DFT results

At the the RPA on a reaction (on r²SCAN's orbitals, with some energies from r²SCAN) level, high-pressure Ama2 LiBH4 (remark: from its rivals) shows an average H2 desorption energy for complete release (RPA) of 0.86 eV per molecule.
At the the RPA on a reaction (on r²SCAN's orbitals) level, tetragonal K3Mg2H7 [No. 139] shows an average H2 desorption energy for complete release (RPA) of 1.25 eV per molecule.
At the the RPA on a reaction (on r²SCAN's orbitals, with some energies from r²SCAN) level, Sr3Ni2H9 [I4/mmm] (reaction: emptying_H2) (remark: from its rivals) shows an average H2 desorption energy for complete release (RPA) of 1.38 eV per molecule.